Calculated properties

Zr5Fe4Pd (space group P4/mmm) was studied in r²SCAN, where its intraband plasma frequency equals 3.69 eV, its root mean square (RMS) electron velocity on the Fermi surface equals 3.41 ×10⁵ m/s, its ρ0λ product equals 14.6 ×10⁻¹⁶ Ω m², its lowest Drude plasma frequency equals 2.00 eV, its plasma frequency along the direction where it is highest equals 4.30 eV and its ρ0λ along the best axis equals 11.0 ×10⁻¹⁶ Ω m². Within r²SCAN, HfZr2Rh3 (space group Immm) is found to have a total DOS at the Fermi energy calculated with SOC of 0.40 per eV per atom and a cohesive energy with SOC of 6.41 eV/atom. Within r²SCAN, LaY3Co (space group C2/m) is found to have a magnitude of the Co quadrupole coupling constant of 125 MHz and a position of the highest-frequency peak in the cobalt NQR spectrum of 24.9 MHz. Within r²SCAN, WIr3 (space group Pmmn) is found to have a closest Ir–Ir contact distance of 2.69 Å and a minimum tungsten–iridium bond distance d_min of 2.71 Å. Within r2SCAN+rVV10 shifted to the HSE06 gap, Sr2PuBr6 (space group C2/m) is found to have a long-wavelength limit of the optical refractive index n∞ of 1.95, an electronic dielectric constant of 3.81, a real part of the complex refractive index at 589 nm of 1.77, a static electronic birefringence of 0.391, a birefringence value (Δn) at λ = 589 nm of 0.180 and an energy at which direct absorption first reaches 1 per micrometre of 1.46 eV. CuPS4 (space group C2/c) was studied in r2SCAN+rVV10 shifted to the HSE06 gap, where its refractive index along the c axis at 589 nm equals 2.61, its index of refraction along b at a wavelength of 589 nm equals 2.83 and its refractive index n at 589 nm for polarisation normal to (100) equals 4.01. Within r2SCAN+rVV10, Y5PdTe4 (space group I4/m) is found to have a total DOS at the Fermi energy calculated with SOC of 0.62 per eV per atom. BaNp6F25 (space group R-3m) was studied in r2SCAN+U, where its n(Ba 5p) per atom summed over filled states equals 6.0, its DOS-weighted average of E − EF over occupied Ba 5p states equals -13.02 eV, its n(Np 6d) per atom summed over filled states equals 1.1, its DOS-weighted average of E − EF over occupied Np 6d states equals -6.55 eV, its n(Np 5f) per atom summed over filled states equals 3.6 and its DOS-weighted average of E − EF over occupied Np 5f states equals -2.38 eV. Fe2NiZn (space group P4mm) was studied in r²SCAN, where its relative change in magnetic moment per unit volumetric strain, (dM/M)/(dV/V) equals 0.55 and its bulk modulus equals 160 GPa. RbVSbI6 (space group P312) was studied in r2SCAN+U+rVV10, where its magnitude of the V quadrupole coupling constant equals 0.152 MHz, its position of the highest-frequency peak in the vanadium NQR spectrum equals 0.033 MHz, its Vzz at the Sb nucleus equals 0.88 ×10²¹ V/m², its asymmetry parameter η of the Sb EFG tensor equals 0.18, its magnitude of the Sb quadrupole coupling constant equals 11.6 MHz and its position of the highest-frequency peak in the antimony NQR spectrum equals 3.45 MHz. Y2IrPd (space group P4/mmm) was studied in r²SCAN, where its intraband plasma frequency equals 5.60 eV, its root mean square (RMS) electron velocity on the Fermi surface equals 6.21 ×10⁵ m/s, its ρ0λ product equals 10.9 ×10⁻¹⁶ Ω m², its lowest Drude plasma frequency equals 5.44 eV, its plasma frequency along the direction where it is highest equals 5.91 eV and its ρ0λ along the best axis equals 10.8 ×10⁻¹⁶ Ω m². Within r²SCAN, HfNb15 (space group Pm-3m) is found to have a mean net atomic charge of Hf from Bader analysis of 0.68 e and a mean net atomic charge of Nb from Bader analysis of -0.05 e.